Computed values

Calculations on a Zn substitutional on Ge (Zn_Ge) in Ti4Co7Ge6 (space group Im-3m, #229) (substitution level 1/12) with r²SCAN yield a substitution energy of 0.7 eV.